DFT results

We ran r²SCAN+rVV10 on monoclinic C$_{12}$H$_{23}$NO$_{4}$ (space group Cc) and found that its electron mass (at 2° from c) is 3.0 m_e, its electron mass (at 2° from the normal to the bc plane) is 26 m_e and its electron mass (along b) is 36 m_e.

We ran r²SCAN+rVV10 on monoclinic C$_{2}$H$_{6}$CdCl$_{2}$N$_{10}$ (space group P2$_{1}$/c) and found that its electrons per atom (filled shells, H 1s) is 0.5, its band centre from the valence band top (filled shells, H 1s) is -8.02 eV, its electrons per atom (filled shells, Cl 3p) is 5.7 and its band centre from the valence band top (filled shells, Cl 3p) is -1.33 eV.

When orthorhombic Ba$_{3}$Zn$_{2}$Ga$_{3}$ (space group Cmcm) is calculated with DFT-r2SCAN, the electrons per atom (filled shells, Ba 5p) is 6.0, the band centre from the Fermi level (filled shells, Ba 5p) is -14.01 eV, the electrons per atom (filled shells, Zn 3d) is 10, the band centre from the Fermi level (filled shells, Zn 3d) is -7.25 eV, the electrons per atom (filled shells, Ga 4s) is 1.6 and the band centre from the Fermi level (filled shells, Ga 4s) is -5.68 eV.

When orthorhombic ZrAs$_{2}$O$_{7}$ (zirconium pyroarsenate) (space group Pnnm) is calculated with DFT-r2SCAN, the hole mass (along c) is 1.6 m_e, the hole mass (along b) is 4.9 m_e and the hole mass (along a) is 8.5 m_e.

When La5GeTe4 (space group I4/m) is calculated with r²SCAN+rVV10, the band centre from the Fermi level (filled shells, Ge 4p) is -1.62 eV, the electrons per atom (filled shells, Te 5s) is 1.6, the band centre from the Fermi level (filled shells, Te 5s) is -12.12 eV, the electrons per atom (filled shells, Te 5p) is 4.4 and the band centre from the Fermi level (filled shells, Te 5p) is -3.87 eV.

We ran r²SCAN+rVV10 on orthorhombic AgScSnSe$_{4}$ (space group Imma) and found that its field gradient Vzz (Ag) is -0.74 ×10²¹ V/m², its field gradient's asymmetry (Ag) is 0.63, its field gradient Vzz (Sc) is 1.22 ×10²¹ V/m², its field gradient's asymmetry (Sc) is 0.15, its quadrupole coupling size (Sc) is 6.50 MHz and its highest NQR line (Sc) is 1.39 MHz.

We ran r²SCAN+rVV10 shifted to the HSE06 gap on Zn2Sn2SbAs3 (space group C2) and found that its refractive index at 589 nm (at 15° from a) is 4.31, its refractive index at 589 nm (at 41° from c) is 4.57 and its refractive index at 589 nm (along b) is 4.70.

When monoclinic NaV(AsO$_{4}$)(CO$_{3}$) (space group P2$_{1}$) is calculated with r²SCAN+U, the magnetisation is 0.076 T.

We ran DFT-HSE06 on tetragonal ZnNiGeO$_{4}$ (space group P4$_{1}$22) and found that its calculated band gap is 3.70 eV.

When tetragonal Pd$_{6}$Zn$_{2}$As (space group P4$_{2}$/mnm) is calculated with DFT-r2SCAN, the formation energy is -0.40 eV per atom.

We ran DFT-r2SCAN on rhombohedral Ag$_{2}$Zn$_{3}$Al$_{3}$ (space group R32) and found that its shear modulus is 52.7 GPa, its Young's modulus is 133 GPa, its Poisson ratio is 0.27, its density is 6.47 g/cm³, its hydrostatic bulk modulus is 94.6 GPa and its universal anisotropy index is 0.20.

When cubic Ca$_{2}$Ni$_{21}$B$_{6}$ (space group Fm$\bar{3}$m) is calculated with DFT-r2SCAN, the states at the Fermi level is 0.60 per eV per atom.